Simulation summary

Task: estimate the MACE-MPA-0 (machine-learned potential) result for cubic Mg₃ZnO₄ (Pm3̄m).
Answer: excess enthalpy over a mechanical mixture of Fm3̄m MgO and Fm3̄m ZnO -6.926 meV/atom